* D019 Fe3Ge [P63/mmc], (0001) surface, 8.3 Å film: LDA total magnetic moment per atom 1.5 μ_B/atom
* Ni2CoMn [Pmmm], (110) facet, 6.2 Å thick film: PBE average nearest-neighbor distance ⟨dNN⟩ 2.460 Å, vertical distance between the film's topmost and bottommost nuclei 4.508 Å, shortest interatomic distance d_min 2.426 Å
* Fe2B [I4/mcm], N_B, on 1 of 8 sublattice sites: r2SCAN density of electronic states g(E) within roughly 0.4 eV on either side of the Fermi level 0.489 states/eV per atom, near-EF spin polarization -35.17 %, total spin moment ms of the cell 37.54 Bohr magnetons, max. atomic spin moment ms 2.573 Bohr magnetons
* A-type Y2O3 [P-3m1], (0001) surface, 5.8 Å film: LDA ionization energy 6.7 eV
* SnGe2 [P-3m1], (10-11) facet, H-capped slab of thickness 3.5 Å: AM05 (remark: doubtful: the gap is so narrow that the bands may be crossed or inverted) theoretical Eg^dir 0.052 eV
* Sc2InCu3O6 [C2/m]: LDA+U electron effective mass 0.60 mₑ
* B2 CoGa: PBE density of electronic states g(E) within roughly 0.2 eV on either side of the Fermi level 0.632 states/eV per atom, mean carrier speed at the Fermi energy 2.519 10⁵ m/s
* alpha-Sr2CrO4 [I4/mmm], Fe substituting for Cr, 1 in 5: PBEsol density of electronic states g(E) within roughly 0.4 eV on either side of the Fermi level 0.415 states/eV per atom, near-EF spin polarization 61.17 %, total spin moment ms of the cell 10.96 Bohr magnetons, max. atomic spin moment ms 2.666 Bohr magnetons